Calculations on Li2Pd2O3 (space group P42/nmc) (temperature: 300) with Boltzmann equation in PET-MAD, on a structure that the potential relaxed and DFT didn't yield an off-diagonal share of the lattice thermal conductivity at room temperature in an MLIP-based BTE calculation of 6 %, a fraction of the scattering of heat-carrying phonons arising from four-phonon (4ph) processes at room temperature in a Boltzmann transport calculation with a machine learning interatomic potential (MLIP) of 10 % and a Λ50 at room temperature (phonon BTE, MLIP) of 16.4 nm.
Calculations on OsLa4Br2Cl2 (space group C2/c) (temperature: 300) with Boltzmann equation in PET-MAD, on a structure that the potential relaxed and DFT didn't yield an off-diagonal share of the lattice thermal conductivity at room temperature in an MLIP-based BTE calculation of 27 %, a fraction of the scattering of heat-carrying phonons arising from four-phonon (4ph) processes at room temperature in a Boltzmann transport calculation with a machine learning interatomic potential (MLIP) of 9 % and a Λ50 at room temperature (phonon BTE, MLIP) of 11.0 nm.